DFT results

a free-standing (100) film of 8 cation layers cut from tetragonal (P42/nmc) Hf0.5Zr0.5O2 (indexed on a 3.6 × 3.6 × 5.2 Å cell, Hf and Zr in alternate planes, with 3 × (O replaced by 2 F) on each face per 37 Å² cell) was studied in one-shot HSE06 on r2SCAN+rVV10 orbitals and geometries (remark: not checked against measurements; it may have no barrier to the lower form; only metastable; the k-mesh can miss a band edge), where its electron affinity (from the bulk band edge, face with the lower vacuum level) equals 4.58 eV. Within PBEsol with spin-orbit coupling, GaInS2Se monolayer (α-In2Se3 type, S-Ga-Se-In-S bottom to top) (the polar form is the one with its fourfold metal below, in the reversed form with its fourfold metal above, on the polar form's lattice) (remark: not checked against measurements) is found to have a valence band maximum relative to the vacuum above (at Γ) of -5.262 eV and a conduction band minimum relative to the vacuum above (at Γ) of -4.335 eV.